DFT results

NbMo2Te6 (#187) / vdW-DF3-opt1 / mean atomic volume: 27 A^3/atom
Sr3HfSnO7 (I4mm) / MS-PBEl / computed direct gap E_g,dir: 3.889 eV
RhCo6Pd (#187) / PET-OMat-S (machine-learned potential) / Voigt–Reuss–Hill shear modulus: 79.33 GPa / E_VRH: 201.2 GPa / second-order elastic constant C11: 244.0 GPa / second-order elastic constant C12: 102.1 GPa / second-order elastic constant C13: 78.17 GPa / second-order elastic constant C33: 298.9 GPa
Li2HgSiS3Se (#8) / MACE-MPA-0 (machine-learned potential) (remark: without LO-TO splitting) / maximum zone-center phonon frequency (no LO-TO splitting): 485 cm⁻¹
Sc5Pt4Li (#123), biaxially strained by -0.8% in the (001) plane / r²SCAN / mean atomic volume: 18 A^3/atom
Nb4InGaC2 (#187) / r²SCAN / mean atomic volume: 15 A^3/atom
PuIr3B2 (#191) / LDA / mean atomic volume: 13 A^3/atom
LaPtAlGe (#63), under uniaxial strain of +1% in the [010] direction / r²SCAN / cell parameter a: 4.340 angstrom / lattice parameter b: 18.16 angstrom / c: 4.284 angstrom / density: 8.530 g/cm³ / average nearest-neighbor distance: 2.686 angstrom / minimum first-shell distance around Ge: 2.479 angstrom
Cr2HfZr2S8 (#12) / GGA-PBEsol / computed band-gap energy: 0.0 eV
CuHg2InS4 (Cm) / r²SCAN / cell parameter a: 15.09 angstrom / lattice parameter b: 4.039 angstrom / c: 6.959 angstrom / density: 6.235 g/cm³ / average nearest-neighbor distance: 2.407 angstrom / conventional unit cell angle β: 117.3 deg
CoAu5Ga2Bi2 (#156) / optB88-vdW / DOS within ~0.2 eV of E_F: 0.446 states/eV per atom
Mn2FeNi3 (P4/mmm) / MEAM (force field) / mean atomic volume: 12 A^3/atom
Au4SrAs2 (R-3m) / PET-MAD-S 1.6 (machine-learned potential) / lowest q = 0 optical phonon frequency ν_opt (minus sign if imaginary): -40.04 cm⁻¹
Te2Se (#160), biaxially strained by -2.4% in the (0001) plane / M05-2X / computed band-gap energy: 2.5 eV
HfZrTiSe6 (#8), under uniaxial strain of +1% in the [100] direction / HSE06+D3 / computed band-gap energy: 0.7 eV
LaZn2 (Imma), +1.5% biaxial strain in the (010) plane, other dimensions held / PET-MAD-S 1.6 (machine-learned potential) / E_strain: 3.512 meV per atom / average in-plane stress (σ_xx + σ_yy)/2 (tensile > 0): 1.637 GPa
C4H5N3Se (#2) / PET-OMat-S+D3(BJ) (machine-learned potential) (remark: without LO-TO splitting) / maximum zone-center phonon frequency (no LO-TO splitting): 3117 cm⁻¹
Na2Li2CaBi2 (R-3m) / PET-MAD-S 1.6 (machine-learned potential) / lowest q = 0 optical phonon frequency ν_opt (minus sign if imaginary): 54.01 cm⁻¹
LiOsCl6 (#148) / LC-ωPBE / largest local magnetic moment (spin contribution): 2.380 Bohr magnetons
Sc6AsN5 (#157) / LAK / electron effective mass m*: 1.06 m_0
MnPt5 (Cmmm) / GGA-PBEsol / DOS within ~0.2 eV of E_F: 1.052 states/eV per atom / spin polarization P close to the Fermi level: 23.02 % / largest local magnetic moment (spin contribution): 3.661 Bohr magnetons / orbital moment of the most magnetic element: 0.039 Bohr magnetons
Cr2Ni3 (I4/mmm) / SevenNet-l3i5 (machine-learned potential) / bulk modulus B: 236 GPa
VMo3S7Se (#8), under uniaxial strain of -1% in the [001] direction / GFN1-xTB (tight binding) / DOS within ~0.4 eV of E_F: 0.554 states/eV per atom
Ag3Cd (#221) / MS2 / DOS within ~0.2 eV of E_F: 0.271 states/eV per atom / average band velocity magnitude at E_F: 12.74 10⁵ m/s
C2H6Cd (#14), shear strain of +4.5% between the [010] and [100] directions / r2SCAN+D3(BJ) / computed direct gap E_g,dir: 4.191 eV
D024 TiPt3 (P63/mmc) / revTPSS / computed band-gap energy: 0.0 eV
Ce2Cu2Cd (#71) / GGA-PBEsol / mean atomic volume: 21 A^3/atom
Ag2PtF6 (#164), in the unit cell of K2PtF6 / GGA-PBEsol / average nearest-neighbor distance: 2.082 angstrom / average distance from the Ag site to its 12 nearest neighbors: 2.873 angstrom
Ni2GaS4 (Fd-3m) / HSEsol / mean atomic volume: 16 A^3/atom
MnOs6Al5 (#65), in the unit cell of MnFe6Al5 / GGA-PBEsol (remark: doubtful) / spin polarization P close to the Fermi level: 10.67 % / largest local magnetic moment (spin contribution): 2.031 Bohr magnetons
MgPb3S3Se (#160), biaxially strained by +4.5% in the (0001) plane / GGA-PBEsol / median optical excitation energy: 3.036 eV / E_strain: 24.49 meV per atom / average in-plane stress (σ_xx + σ_yy)/2 (tensile > 0): 3.462 GPa
MoRh (#123), biaxially strained by -0.8% in the (001) plane / PBEsol+SOC / computed band-gap energy: 0.0 eV [expt.: unstrained MoRh (phase not stated): band gap = 0 eV (a metal, no gap)]